Calculated properties

When Li2S (space group Fm-3m) (on the lattice of Li2Se) is calculated with HSE06@PBE, the calculated minimum direct band gap is 4.462 eV.

When BaK2S2 (space group P-3m1) is calculated with GW (G₀W₀@PBEsol), the calculated minimum direct band gap is 4.350 eV.

When TiSnPt2S8 (space group C2/m) ((001)-plane biaxial strain: +3.6%, cell clamped out of plane) is calculated with DFT (PBE), the calculated minimum direct band gap is 0.615 eV.

We ran HSE06 hybrid DFT on ordered Sn0.5Ge0.5O2 (space group P-421m) and found that its calculated minimum direct band gap is 2.456 eV.